First-principles data

compound, space group, theory, calculated E_g^SOC [eV]
monoclinic TaW2Mo8 intermetallic, "C2/m, monoclinic", r²SCAN, 0.00
monoclinic Bi3Se3S, "P21/m, monoclinic", r²SCAN+rVV10, 0.00
tetragonal Fe4Co2SnSi (iron cobalt tin silicide), "P-4m2, tetragonal", r²SCAN, 0.00
monoclinic Ba4AgAuI2 (barium silver gold iodide), "P2/m, monoclinic", HSE06, 0.00
monoclinic Rh2BiSb (rhodium bismuth antimonide), "P21/c, monoclinic", HSE06, 0.00
monoclinic Ce3Th2O9 (cerium thorium oxide), "Cm, monoclinic", r²SCAN+U, 0.00
hexagonal ZrNb6Sn6 intermetallic, "P6/mmm, hexagonal", r²SCAN, 0.00
monoclinic ZrRh2Pt8 intermetallic, "C2/m, monoclinic", r²SCAN, 0.00
monoclinic CaCd5Cl12 (calcium cadmium chloride), "C2/m, monoclinic", HSE06, 5.09
monoclinic Ba2CeCu2Te5 (barium cerium copper telluride), "C2/m, monoclinic", r²SCAN+rVV10, 0.00
cubic ZrNi4Au intermetallic, "F-43m, cubic", r²SCAN, 0.00
monoclinic Pd3Cu2Au4 intermetallic, "C2/m, monoclinic", r²SCAN, 0.00